Computed values

RPBE//rev-vdW-DF2 predicts that the reaction RuCp2* → Ru(Cp)* + (Cp)* on Ru(0001) precovered with 10.1 O per nm² (surface cell area 1.59 nm²) (remark: includes a transfer of charge that depends on the cell, and is probably overstated; DFT didn't follow the whole path) has an activation barrier from the adsorbed reactant of 2.86 eV.
DFT (LDA) gives the Ruddlesden-Popper phase Sr3Zr2O7 ((001) film at 0% biaxial strain, space group Cmc21, the ideal Ruddlesden-Popper cell's axes a ≤ b, single domain at 0 K and fixed strain) (remark: not checked against measurements) a lowest principal static permittivity of 18.2, a middle principal static permittivity of 26.5 and a highest principal static permittivity of 31.8.
r2SCAN+rVV10 gives the Au(In) defect in zinc blende indium arsenide (No. 216) (remark: this charge state isn't settled) a distance from the Au atom to its nearest neighbour, As (charge 0) of 2.50 Å and a displacement of the Au atom from the lattice site (charge 0) of 0.06 Å.
transition-state theory on r2SCAN+rVV10 predicts that the reaction [C2H3O2]* + HfCl4 → Cl* + [C2H3O2]HfCl3* at a full inhibitor layer of acetic acid (bound by AcOH + OH* → C2H3O2* + H2O; 6.7 per nm²), less one molecule per cell, on amorphous HfO2 with 6.7 OH per nm² (1.19 nm² cell, gas at 10 Pa) (remark: not checked against measurements; an unconfirmed saddle; in the adsorbed product the ligand only bridges to the surface; one patch of a glass that a learned potential made; the product can fall back, so it assumes a further step that takes 1 s; with estimated vibrations) has a log10 of the net rate per site in s⁻¹, ignoring competing reactions (150 °C) of -4.1, a log10 of the net rate per site in s⁻¹, ignoring competing reactions (250 °C) of -1.7 and a log10 of the net rate per site in s⁻¹, ignoring competing reactions (350 °C) of -2.2.
HSE06 at r2SCAN's lattice predicts that the (Be(Ga) + H(i)) complex in β-gallium oxide (defect charge 0, Ga site with coordination number 4, local symmetry Cs) has a bond length H-O (at the defect) of 0.965 Å, a distance H···O (to the nearest acceptor that the defect's H faces) of 2.277 Å and a mean distance from Be to 2 O neighbours (for the defect's Be) of 1.603 Å.
RPA@PBEsol//r2SCAN+rVV10 predicts that the H2O adsorption complex on clean Ir(111) (undissociated, 0.98 molecules/nm²) (remark: this method missed its lab check) has an adsorption energy (negative if bound) of -0.37 eV.
r2SCAN+rVV10 predicts that one Ne atom on free-standing monolayer h-BN with a four-atom hole (one N and its three neighbours) whose 6 rim atoms each carry one H (remark: r2SCAN+rVV10 missed its lab check on the few such cases measured) has an energy relative to the free gas (at the transition state for passing through) of 0.42 eV, an adsorption energy (in its physisorption well, negative if bound) of -0.075 eV and a barrier to pass through the sheet from its physisorption well of 0.49 eV.
r2SCAN+rVV10//rev-vdW-DF2 predicts that *CH3C(CH3)O → *CH3C(CH2)O + *H on the N/Ti-terminated TiN(100) facet (remark: not checked against measurements) has a reaction energy (each species adsorbed separately) of 0.00 eV.